Within rev-vdW-DF2, SiH(CH3)3 adsorbed on Mo(110) with an O precoverage of 10.7 nm⁻² (slab area 1.12 × 10⁻¹⁴ cm² per cell) (remark: the layer has a lower arrangement that the search missed) is found to have a shortest interfacial H–Mo bond, adsorbate H to surface Mo of 1.95 Å, an adsorbate C–Si bond length of 1.86 Å and an adsorbate Si–H bond length of 1.62 Å.
the gas-phase reaction between Al(C2H5)3 and atomic F yielding Al(CH3CH)(C2H5)2 and HF by abstraction was studied in transition-state theory with Eckart tunneling on ωB97M-V//ωB97X-D3(BJ) (remark: in ωB97M-V at 300 °C it's limited by collisions, so only an upper bound; overstated, as the saddle lies below the reactants; the pair may be trapped as a complex), where its log10 rate constant (cm3 molecule-1 s-1, 100 °C, high-P limit) equals -9.3, its log10 rate constant (cm3 molecule-1 s-1, 200 °C, high-P limit) equals -9.2, its log10 rate constant (cm3 molecule-1 s-1, 300 °C, high-P limit) equals -9.2 and its log10 rate constant (cm3 molecule-1 s-1, 400 °C, high-P limit) equals -9.1.
An O atom (bonded to 3 Al at 1.79 to 1.91 Å; 2.5 Å from the defect's centre; 2.8 Å into the amorphous Al2O3 from the interface) at an O vacancy (charge 0; 3.1 Å into the amorphous Al2O3 from the interface) in a stack of a-HfO2/a-Al2O3 stack was studied in PBEsol ΔSCF on HSE06 geometries (remark: atoms' shifts narrowly missed their lab check; one small model of the interface), where its O 1s BE shift vs. the same atom without the defect equals 0.06 eV, its initial-state part of the defect-induced O 1s BE shift (same atom, with vs. without the defect) equals 0.23 eV and its ΔEB^final(O 1s), screening term only, vs. the same atom without the defect equals -0.17 eV.
Within r2SCAN ΔSCF, the Ca–vacancy complex (Ca_Zr–V_O) in monoclinic ZrO2 in P21/c, monoclinic (charge -2, on the O site with 3 Zr at 2.05 to 2.16 Å, atom: Ca with 6 O at 2.20 to 2.41 Å, part of the defect) (remark: such values missed their lab check, which had only other elements) is found to have a Ca 2p binding energy minus that of calcium substituting for zirconium in charge state -2 of -0.27 eV, an initial-state component of the Ca 2p XPS chemical shift, referenced to calcium substituting for zirconium in the -2 charge state of 0.30 eV and a final-state contribution to the Ca 2p core-level shift relative to Ca on the Zr site in charge state -2 of -0.57 eV.
Within r2SCAN, an O atom (bonded to 4 In; 2.86 Å from the defect) at interstitial H (charge -1; as a hydroxyl; nearest metals In at 2.6 Å, In at 2.6 Å, Ga at 2.8 Å, Ga at 2.9 Å and In at 2.9 Å) in non-crystalline In-Ga oxide of metal composition In:Ga = 2:1 (remark: such values missed their lab check; a learned potential made the glass; it may ionize in a larger cell; metals trap two of the electrons, and in HSE06 such forms are almost never as stable as charge +1; includes a lasting rearrangement of the glass) is found to have a ¹⁷O quadrupole coupling constant (C_Q) of 1.97 MHz and an electric-field-gradient (EFG) asymmetry η of 0.20.
A C atom (in CHO2; bonded to H and 2 O) of reacted HCOOH (split into CHO2 (on Y) and H (on O)) on fluorinated bixbyite Y2O3(111) surface (3.1 bridging F/nm²) (θ = 0.52 nm⁻²) was studied in r2SCAN ΔSCF on r2SCAN+rVV10 geometries (remark: not checked against measurements; other products may be lower; less sure, as electrons probably drifted into a level that the hole pulls down), where its shift in carbon 1s binding energy from that of carbon bonded to H and 2 O in HCOOH vapour equals -2.27 eV and its final-state part of the C 1s XPS binding-energy shift relative to C bonded to H and 2 O in isolated HCOOH equals -2.06 eV.
Within DD-RSH-CAM, a Fe interstitial in tetragonal MgF2 (remark: a lower state may be missing; this method missed its lab check) is found to have an upper limit of the stable charge-state range of 3 e.
Within PBEsol on r2SCAN geometries, interstitial Ir (Ir_i) diffusion in NbC in Fm-3m, cubic (remark: not checked against measurements; the ideal crystal is unstable in this method) is found to have a 3D migration barrier of 2.19 eV, a highest saddle-point energy along the Ir diffusion path relative to bulk Ir of 10.07 eV, an energy of the true interstitial relative to the lowest-energy configuration, in which it occupies a host site of 0.65 eV and an activation energy for migration as a true interstitial, with no stop on a host atom's site of 1.54 eV.
Within HSE06, the Lu–Nb complex (Lu_Hf–Nb_Hf) in monoclinic HfO2 (charge -1, spin 1/2, about C1 symmetry, nucleus: Hf with 7 O at 2.04 to 2.24 Å, 3.41 Å from the atom with the most spin) (remark: hardly checked against measurements for such a metal; the isotropic part lacks core polarization) is found to have a ¹⁷⁷Hf isotropic hyperfine parameter a_iso of 18.2 MHz and an axial part (A∥ − A_iso)/2 of the ¹⁷⁷Hf hyperfine tensor of 0.40 MHz.
Within HSE06 ΔSCF on r2SCAN+rVV10 geometries, a C atom (bonded to 3 H and N; C-N 1.49 Å) of intact adsorbed HNMe2 on partially F-terminated AlN(0001) (three F to every four top Al atoms) (θ = 1.00 nm⁻²) (remark: its lab check passed, but had no case like this; the slab has an unscreened polarization field; the slab's own field lowers the top's lines by roughly 0.55 eV against the substrate's; a bond of the surface opens) is found to have a C 1s core-level binding energy (CLBE, from the surface's pre-adsorption vacuum level, aligned to one measured peak) of 291.77 eV.
An ordered monolayer of the alcohol C18H38O (R-OH → RO* + ½ H2, R = octadecyl) on bare Cu(100) (4.51 molecules per nm², 2 per cell) was studied in rev-vdW-DF2 (remark: this kind of calculation missed its lab check; such changes were mostly too negative), where its Φ_coated − Φ_uncoated equals -1.52 eV.
Within ωB97M-V/SMD//B3LYP-D4, the H3O⁺-assisted cleavage of the Si–N bond of Si(NH2)2(OH)-NH2 (a Si3N4 model cluster) by H3PO4 in water (microsolvated by 3 additional H2O, c(preassociated etchant) = 1 mol/L, associative path) (remark: this method missed its lab check; ωB97M-V's Si-N barriers are far below those from measured etch rates) is found to have a maximum Gibbs energy rise from the reactants or any minimum to a later transition state at 25 °C of 40.0 kJ/mol and a log₁₀(k_TST/s⁻¹) per bond (25 °C, [preassociated etchant] = 1 M) of 5.8.